monoclinic HfTa3N6 in P21/m, #11 | r2SCAN | V/N 10.2 A^3/atom
monoclinic Ag3BiSe4 in P2/c, #13 | r2SCAN+rVV10 | V/N 23.9 A^3/atom
monoclinic Y7V8MoO32 in C2, #5 | r2SCANh | V/N 11.5 A^3/atom
cubic RhPd3Si8 in Pm-3m, #221 | r2SCAN | V/N 15.6 A^3/atom